Simulation summary

Mg6SeS5 (space group C2/m), (111)-oriented surface, Mg2S2 termination above Mg2SeS; r²SCAN; half the trace of the surface stress tensor (tensile positive): 0.7 N/m